Q: What does DFT-r2SCAN give for the coincidence interface of Ir(111) with Ti(0001) (matched at 16:13 surface cells, rotated by 13.9°, Ti strained by 2.7% and 2.7%) (remark: this method missed its lab check; an idealized interface; the interface's composition is only metastable)?
A: The work of adhesion (W_adh) is 5.67 J m⁻².